Computed values

MnRh₂Cd₄ [P4/mmm]
functional: r²SCAN
DOS within ~0.4 eV of E_F: 0.460 states/eV per atom
G_Hill: 29.17 GPa
Hill-averaged Young's modulus: 79.99 GPa
elastic stiffness c11: 155.8 GPa
elastic stiffness c12: 53.75 GPa
elastic stiffness c13: 98.21 GPa

Hg6S2SeTe3 [C2/m]
functional: TM
DOS within ~0.4 eV of E_F: 0.470 states/eV per atom

Mo₂CoPtAl₈ [R3]
functional: MVS
DOS within ~0.4 eV of E_F: 0.361 states/eV per atom

FeS₂I [C2/m], (001) in-plane biaxial strain of +3%
functional: GAM
DOS within ~0.4 eV of E_F: 0.997 states/eV per atom
highest spin magnetic moment among all atomic sites: 2.070 μ_B

Pt3Pd2In [Fddd]
functional: v2-sregTM
DOS within ~0.4 eV of E_F: 0.834 states/eV per atom

WZrSe₃Te [P-3m1]
functional: LDA
DOS within ~0.4 eV of E_F: 0.257 states/eV per atom

YPo [R-3m]
functional: LDA
DOS within ~0.4 eV of E_F: 0.678 states/eV per atom

NbMo₃Se₇Te [P3m1], (0001) in-plane biaxial strain of +1%
functional: r²SCAN+D3(BJ)
remark: doubtful: the average over energy may be far from the value at the Fermi level itself, and can even change the other way
DOS within ~0.4 eV of E_F: 0.243 states/eV per atom

NiVO4 [P2/c]
functional: PBEsol
DOS within ~0.4 eV of E_F: 0.441 states/eV per atom
spin polarization near the Fermi level: 34.27 %
highest spin magnetic moment among all atomic sites: 0.595 μ_B

LaSe₅ [Cmcm]
functional: r²SCAN+D3(BJ)
DOS within ~0.4 eV of E_F: 0.421 states/eV per atom

Mn₃Ni₂IrSi₆ [C2/m]
functional: r²SCAN
DOS within ~0.4 eV of E_F: 0.413 states/eV per atom
G_Hill: 74.13 GPa
Hill-averaged Young's modulus: 201.8 GPa
Voigt-Reuss-Hill Poisson ratio ν_VRH: 0.361
longitudinal acoustic velocity (polycrystalline average): 6.524 km/s
speed of sound (shear waves, polycrystal): 3.039 km/s

CuSn₃O₄ [P4mm], (001) in-plane biaxial strain of -1%
functional: vdW-DF
DOS within ~0.4 eV of E_F: 0.201 states/eV per atom

Nb₄V₄Ru₄Al₃Ga [P-43m]
functional: PBEsol
DOS within ~0.4 eV of E_F: 0.535 states/eV per atom
spin polarization near the Fermi level: 4.17 %
highest spin magnetic moment among all atomic sites: 1.962 μ_B

Cu₁₂Ga₃Ge [Fmm2], (100) in-plane biaxial strain of +0.5%
functional: r²SCAN
DOS within ~0.4 eV of E_F: 0.290 states/eV per atom
total energy per atom referenced to zero strain: 0.454 meV/atom
average in-plane stress (σ_xx + σ_yy)/2 (tensile > 0): 1.353 GPa

ZrTiSi₂ [Pmm2], 6 GPa
functional: LDA
DOS within ~0.4 eV of E_F: 0.563 states/eV per atom

In4HgTe3 [Fmmm]
functional: LDA
DOS within ~0.4 eV of E_F: 0.543 states/eV per atom